Relaxed structures from a DFT study of these cases:
- solid MoSn(tBu)2(C5H5)(Me)(CO)3; molecular crystal
- gaseous MoSn(tBu)2(C5H5)(Me)(CO)3

They can include metastable forms, forms that only their symmetry keeps from distorting, and reference structures, such as a clean host or a free molecule. Many lattices were held, and may come from another functional.

The crystal (MoSnC17H26O3), relaxed in rev-vdW-DF2 with the lattice free:
{"group": "C2/c", "cell": {"a": 18.88, "b": 8.496, "c": 23.964, "beta": 91.25}, "sites": [["C", "8f", 0.0198, 0.3845, 0.1642], ["C", "8f", 0.0204, 0.2402, 0.4216], ["C", "8f", 0.0417, 0.2928, 0.3631], ["C", "8f", 0.0516, 0.3045, 0.9337], ["C", "8f", 0.0584, 0.1483, 0.3276], ["C", "8f", 0.1041, 0.1595, 0.6472], ["C", "8f", 0.1169, 0.1373, 0.589], ["C", "8f", 0.126, 0.3948, 0.7921], ["C", "8f", 0.1269, 0.3712, 0.9375], ["C", "8f", 0.1394, 0.0374, 0.6775], ["C", "8f", 0.1412, 0.4471, 0.9944], ["C", "8f", 0.1609, 0.0018, 0.5838], ["C", "8f", 0.1747, 0.0603, 0.1385], ["C", "8f", 0.1791, 0.2371, 0.9279], ["C", "8f", 0.2108, 0.4222, 0.6405], ["C", "8f", 0.2161, 0.225, 0.4279], ["C", "8f", 0.2216, 0.268, 0.2965], ["H", "8f", 0.0066, 0.4298, 0.2058], ["H", "8f", 0.0085, 0.3407, 0.4489], ["H", "8f", 0.0108, 0.3943, 0.9415], ["H", "8f", 0.012, 0.068, 0.3269], ["H", "8f", 0.0285, 0.168, 0.0817], ["H", "8f", 0.0365, 0.4848, 0.1384], ["H", "8f", 0.04, 0.2497, 0.8928], ["H", "8f", 0.0455, 0.2107, 0.9655], ["H", "8f", 0.0614, 0.1679, 0.4424], ["H", "8f", 0.0666, 0.3068, 0.1696], ["H", "8f", 0.0694, 0.18, 0.2841], ["H", "8f", 0.0727, 0.2531, 0.6655], ["H", "8f", 0.0776, 0.3228, 0.7943], ["H", "8f", 0.0967, 0.2095, 0.5548], ["H", "8f", 0.1037, 0.4569, 0.503], ["H", "8f", 0.1041, 0.0813, 0.3446], ["H", "8f", 0.1234, 0.4687, 0.7545], ["H", "8f", 0.1358, 0.3582, 0.028], ["H", "8f", 0.1398, 0.0212, 0.7225], ["H", "8f", 0.17, 0.1417, 0.9585], ["H", "8f", 0.1724, 0.1839, 0.8861], ["H", "8f", 0.1724, 0.317, 0.79], ["H", "8f", 0.1796, 0.0461, 0.0447], ["H", "8f", 0.1952, 0.496, 0.9981], ["H", "8f", 0.2043, 0.1663, 0.1488], ["H", "8f", 0.2346, 0.2742, 0.9331], ["Mo", "8f", 0.2256, 0.1954, 0.6332], ["O", "8f", 0.1865, 0.1697, 0.4659], ["O", "8f", 0.1968, 0.2448, 0.2518], ["O", "8f", 0.1999, 0.4427, 0.1448], ["Sn", "8f", 0.1352, 0.4564, 0.3668]]}

A free molecule (17 C, 26 H, 1 Mo, 3 O and 1 Sn atoms), relaxed in rev-vdW-DF2:
48
pbc="F F F"
H 3.001 -0.598 -0.52
H 2.41 -1.222 1.034
H 3.823 -0.139 0.992
H 1.4 0.356 2.756
H 1.076 2.065 2.347
H 2.743 1.506 2.612
H 3.536 2.338 0.46
H 1.932 3.007 0.089
H 2.743 1.927 -1.075
H 1.448 -1.036 -2.73
H 2.267 0.539 -2.579
H 1.423 0.119 -4.083
H -2.081 0.378 -2.852
H -1.021 -0.036 -4.22
H -1.147 -1.141 -2.831
H 0.082 2.229 -3.982
H 0.855 2.718 -2.457
H -0.922 2.622 -2.566
H -0.631 3.255 0.169
H -1.452 2.296 1.439
H -2.161 2.4 -0.198
H -0.819 0.299 3.107
H -3.39 -0.498 2.921
H 0.755 -1.906 2.955
H -3.422 -3.187 2.689
H -0.858 -4.066 2.724
O 0.88 -2.74 -0.993
O -3.532 0.029 -0.725
O -2.858 -3.955 -0.893
C 0.013 -2.295 -0.338
C -2.696 -0.609 -0.206
C -2.341 -3.122 -0.258
C 2.832 -0.335 0.535
C 1.763 1.219 2.18
C 2.558 2.104 -0.006
C 1.375 0.033 -2.979
C -1.114 -0.077 -3.117
C 0.018 2.14 -2.88
C -1.22 2.348 0.366
C 1.936 0.892 0.696
C 0.068 0.659 -2.485
C -1.159 -0.725 2.972
C -2.518 -1.147 2.893
C -0.331 -1.889 2.899
C -2.534 -2.564 2.766
C -1.179 -3.029 2.779
Sn -0.081 0.582 -0.249
Mo -1.47 -1.743 0.84

A free molecule (17 C, 26 H, 1 Mo, 3 O and 1 Sn atoms), relaxed in rev-vdW-DF2:
48
pbc="F F F"
H -0.262 -3.309 1.323
H -0.979 -2.227 2.546
H 0.537 -3.086 2.894
H 0.185 0.028 3.104
H 1.705 0.459 2.293
H 1.676 -0.875 3.473
H 2.643 -2.532 1.796
H 2.807 -1.168 0.674
H 1.959 -2.656 0.16
H -3.188 0.659 -1.409
H -2.633 1.9 -0.257
H -4.2 1.093 -0.011
H -2.835 -2.3 0.909
H -4.314 -1.362 0.599
H -3.239 -1.796 -0.752
H -2.175 -0.504 2.668
H -3.661 0.384 2.273
H -2.087 1.21 2.19
H -0.737 -3.015 -1.177
H 0.568 -2.188 -2.082
H -1.142 -1.801 -2.43
H 2.302 0.625 -3.829
H 2.705 3.251 -3.352
H 2.744 -0.723 -1.534
H 3.396 3.538 -0.747
H 3.393 1.082 0.387
O -0.156 2.654 1.503
O -1.346 0.846 -3.235
O -0.451 4.551 -1.945
C 0.209 2.274 0.454
C -0.545 1.181 -2.447
C 0.056 3.526 -1.706
C -0.031 -2.561 2.099
C 1.102 -0.387 2.659
C 2.12 -1.962 1.002
C -3.155 0.934 -0.344
C -3.252 -1.48 0.303
C -2.596 0.255 1.992
C -0.43 -2.065 -1.637
C 0.809 -1.401 1.555
C -2.513 -0.154 0.519
C 2.581 1.066 -2.875
C 2.789 2.45 -2.621
C 2.796 0.356 -1.657
C 3.148 2.603 -1.244
C 3.144 1.307 -0.648
Sn -0.389 -0.491 -0.116
Mo 0.942 1.814 -1.319
